Computed values

Within r2SCAN+rVV10, P-6m2 WC(10-10) on Ia-3 In2O3(110) (remark: this method failed a lab check: work of separation) is found to have a work per unit area to separate the interface into two free surfaces of 1.82 J/m².
the Al(111) [Fm-3m]/Zn2PN3(100) [Cmc21] interface was studied in r2SCAN+rVV10 with HSE06 band edges (remark: this method failed a lab check: a barrier's change between two metals on one substrate), where its Schottky barrier height for electrons equals 1.43 eV and its Schottky barrier height for holes equals 2.78 eV.
MnTi3N4 [I4/mmm] was studied in r2SCAN, where its modulus of elasticity in shear equals 178 GPa and its Young's modulus equals 435 GPa.
MgTa2O6(100) [P42/mnm] covered by RuO2(100) [P42/mnm] was studied in r2SCAN+rVV10 (remark: this method failed a lab check: work of separation), where its work per unit area to separate the interface into two free surfaces equals 1.02 J/m².
Within r2SCAN+rVV10 with HSE06 band edges, P42/mnm RuO2(100) on Pm-3m BaZrO3(100), fit 3 (remark: this method failed a lab check: a barrier's change between two metals on one substrate) is found to have a Schottky barrier height for electrons of 3.12 eV and a Schottky barrier height for holes of 1.56 eV.
Within r2SCAN+rVV10 with HSE06 band edges, the AlF3(01-12) [R-3c]/HfO2(110) [Fm-3m] heterojunction is found to have an E_v(AlF3) - E_v(HfO2) of -7.74 eV and an E_c(AlF3) - E_c(HfO2) of -2.42 eV.
the Au(111) [Fm-3m]/CrBr3(0001) [R-3] interface was studied in r2SCAN+rVV10 with HSE06 band edges (remark: this method failed a lab check: a barrier's change between two metals on one substrate), where its Schottky barrier height for electrons equals 0.599 eV and its Schottky barrier height for holes equals 2.40 eV.
Al(111) in contact with rhombohedral trifluoride-structured AlF3(01−12) was studied in r2SCAN+rVV10 with HSE06 band edges, where its Schottky barrier height for electrons equals 2.44 eV.
PbS(100) [Fm-3m] covered by PbSe(100) [Fm-3m] was studied in r2SCAN+rVV10, where its work per unit area to separate the interface into two free surfaces equals 0.762 J/m², its minimum interfacial distance equals 3.01 Å and its interfacial dipole shift equals -0.0772 eV.
In4Sn3O12(001) [P-1] covered by NiSi2(110) [Fm-3m], fit 2 was studied in r2SCAN+rVV10, where its minimum interfacial distance equals 1.65 Å and its interfacial dipole shift equals -0.429 eV.
Within r2SCAN+rVV10 with HSE06 band edges, the AgGaS2(110) [I-42d]/InOF(100) [Fddd] heterojunction is found to have an E_v(AgGaS2) - E_v(InOF) of 2.44 eV and an E_c(AgGaS2) - E_c(InOF) of 1.57 eV.
Within HSE06, NaCl-type zinc sulfide is found to have a calculated minimum direct band gap of 3.45 eV. Experiment gives ZnS (sphalerite, F-43m) a band gap of 3.54 eV (298 K).
Within r2SCAN+rVV10, LiI(100) [Fm-3m] covered by Pt(100) [Fm-3m] is found to have a minimum interfacial distance of 2.56 Å and an interfacial dipole shift of 1.95 eV.
Within r2SCAN+rVV10, HfSiO4(110) [I41/amd] covered by MgO(100) [Fm-3m] is found to have a work per unit area to separate the interface into two free surfaces of 0.892 J/m², a minimum interfacial distance of 2.08 Å and an interfacial dipole shift of -1.29 eV.
Fm-3m YSb(100) on R-3m Sb(0001) was studied in r2SCAN+rVV10, where its work per unit area to separate the interface into two free surfaces equals 0.492 J/m², its minimum interfacial distance equals 3.23 Å and its work function difference (YSb minus Sb) equals -0.211 eV.
BaTe(100) [Fm-3m] covered by WN(0001) [P-6m2] was studied in r2SCAN+rVV10 (remark: this method failed a lab check: work of separation), where its work per unit area to separate the interface into two free surfaces equals 1.51 J/m².